Computed values

| Formula | Space group | Functional | Formation energy [eV per atom] |
|---|---|---|---|
| TiSeS | No. 62 | r2SCAN+rVV10 | -1.41 |
| Hf₂N₂Po | No. 15 | HSEsol | -1.52 |